Computed values

| Crystal | Space group | Theory | Result |
|---|---|---|---|
| Sr3Ca2Mg | Cmmm, no. 65 | DFT (r2SCAN) | elastic tensor component C44 14.3 GPa; elastic tensor component C55 14.7 GPa; elastic tensor component C66 5.7 GPa |
| Np2Pt2In | P4/mbm, no. 127 | DFT (r2SCAN) | elastic tensor component C11 140 GPa; elastic tensor component C12 78.9 GPa; elastic tensor component C13 86.5 GPa; elastic tensor component C33 142 GPa; elastic tensor component C44 43.8 GPa; elastic tensor component C66 43.3 GPa |
| Mg3Si2 | C2/c, no. 15 | DFT (r2SCAN) | elastic tensor component C46 -0.5 GPa |
| Y5ScSb6 | C2/m, no. 12 | r2SCAN+rVV10 | elastic tensor component C11 117 GPa; elastic tensor component C12 33.7 GPa; elastic tensor component C13 47.4 GPa; elastic tensor component C22 118 GPa; elastic tensor component C23 47.6 GPa; elastic tensor component C33 104 GPa |
| Ag2Ga2Te3Se | C2 | r2SCAN+rVV10 | elastic tensor component C11 72.4 GPa; elastic tensor component C12 44.1 GPa; elastic tensor component C13 35.9 GPa; elastic tensor component C22 69.3 GPa; elastic tensor component C23 44.7 GPa; elastic tensor component C33 72.8 GPa |
| C28H34N4O2 | P-1, no. 2 | r2SCAN+rVV10 | elastic tensor component C45 0.6 GPa; elastic tensor component C46 1.8 GPa; elastic tensor component C56 0.4 GPa |
| LaYO3 | P21/m | DFT (r2SCAN) | elastic tensor component C11 148 GPa; elastic tensor component C12 56.5 GPa; elastic tensor component C13 41.9 GPa; elastic tensor component C22 156 GPa; elastic tensor component C23 70.4 GPa; elastic tensor component C33 152 GPa |
| Co2HfGe | Fm-3m, no. 225 | DFT (r2SCAN) | elastic tensor component C11 272 GPa; elastic tensor component C12 148 GPa; elastic tensor component C44 97.2 GPa |
| ordered CdSe0.75S0.25 | Pmn2_1, no. 31 | r2SCAN+rVV10 | elastic tensor component C11 76.1 GPa; elastic tensor component C12 49.0 GPa; elastic tensor component C13 42.0 GPa; elastic tensor component C22 76.1 GPa; elastic tensor component C23 42.0 GPa; elastic tensor component C33 86.0 GPa |
| GaNb3(PO4)6 | R3, no. 146 | DFT (r2SCAN) | elastic tensor component C11 150 GPa; elastic tensor component C12 32.3 GPa; elastic tensor component C13 52.5 GPa; elastic tensor component C33 71.5 GPa; elastic tensor component C44 52.3 GPa; elastic tensor component C14 -9.5 GPa |
| K3Lu(PO4)2 | P2_1/m, no. 11 | DFT (r2SCAN) | elastic tensor component C11 65.6 GPa; elastic tensor component C12 27.7 GPa; elastic tensor component C13 18.9 GPa; elastic tensor component C22 153 GPa; elastic tensor component C23 32.5 GPa; elastic tensor component C33 116 GPa |
| Hf3Zr2In2 | C2/m, no. 12 | DFT (r2SCAN) | elastic tensor component C44 76.2 GPa; elastic tensor component C55 52.4 GPa; elastic tensor component C66 82.3 GPa; elastic tensor component C15 -6.0 GPa; elastic tensor component C25 -0.6 GPa; elastic tensor component C35 1.9 GPa |
| NiCu2Sn4 | C2/m, no. 12 | DFT (r2SCAN) | elastic tensor component C46 9.2 GPa |
| CoRuF6 | P1, no. 1 | r2SCAN+U | elastic tensor component C45 -1.6 GPa; elastic tensor component C46 0.0 GPa; elastic tensor component C56 -2.1 GPa |
| C22H28F2O9 | C2 | r2SCAN+rVV10 | elastic tensor component C46 0.3 GPa |
| β-Mn2V2O7 | C2/m | r2SCAN+U | elastic tensor component C44 53.3 GPa; elastic tensor component C55 42.7 GPa; elastic tensor component C66 35.0 GPa; elastic tensor component C15 14.8 GPa; elastic tensor component C25 15.2 GPa; elastic tensor component C35 4.0 GPa |
| MgGa3 | I4/mmm, no. 139 | DFT (r2SCAN) | elastic tensor component C11 80.4 GPa; elastic tensor component C12 44.0 GPa; elastic tensor component C13 46.4 GPa; elastic tensor component C33 87.0 GPa; elastic tensor component C44 13.6 GPa; elastic tensor component C66 20.1 GPa |
| Sr3Ga8Al3 | Immm, no. 71 | DFT (r2SCAN) | elastic tensor component C44 12.8 GPa; elastic tensor component C55 41.4 GPa; elastic tensor component C66 34.3 GPa |
| Sr2In5Sn4 | C2/m, no. 12 | DFT (r2SCAN) | elastic tensor component C11 55.6 GPa; elastic tensor component C12 33.3 GPa; elastic tensor component C13 35.2 GPa; elastic tensor component C22 60.3 GPa; elastic tensor component C23 25.1 GPa; elastic tensor component C33 58.9 GPa |
| Sr2NiSi3 | Fmmm, no. 69 | DFT (r2SCAN) | elastic tensor component C11 167 GPa; elastic tensor component C12 25.9 GPa; elastic tensor component C13 46.1 GPa; elastic tensor component C22 114 GPa; elastic tensor component C23 25.7 GPa; elastic tensor component C33 169 GPa |
| SrBi2O4 | C2/m | r2SCAN+rVV10 | elastic tensor component C44 32.0 GPa; elastic tensor component C55 17.1 GPa; elastic tensor component C66 12.6 GPa; elastic tensor component C15 5.2 GPa; elastic tensor component C25 2.9 GPa; elastic tensor component C35 10.1 GPa |
| V6Rh5Ir | C2/m, no. 12 | DFT (r2SCAN) | elastic tensor component C46 23.4 GPa |
| Ca2Mg3Cu2Ga | Cm, no. 8 | DFT (r2SCAN) | elastic tensor component C46 3.0 GPa |
| ZnIn2TeSe3 | P1, no. 1 | r2SCAN+rVV10 | elastic tensor component C24 -3.9 GPa; elastic tensor component C25 0.4 GPa; elastic tensor component C26 3.4 GPa; elastic tensor component C34 -3.9 GPa; elastic tensor component C35 -4.0 GPa; elastic tensor component C36 0.9 GPa |